Computed values

PBE0@PBE predicts that a two-dimensional crystal of Bi3AsSe6 (uniaxial Δa/a_0 = +4.8% at fixed transverse dimensions, with a the shortest lattice vector) (remark: doubtful) has an IP of 6.67 eV.

r²SCAN gives a two-dimensional crystal of MgSn2O3 (magnesium tin oxide) an IP of 5.07 eV.

HSE06 predicts that a two-dimensional crystal of Bi3GaSe3Te3 (remark: doubtful) has an IP of 5.86 eV.

r²SCAN gives a two-dimensional crystal of WMoSe4 (tungsten molybdenum selenide) (in-plane strain: +1%, biaxial) an IP of 5.50 eV.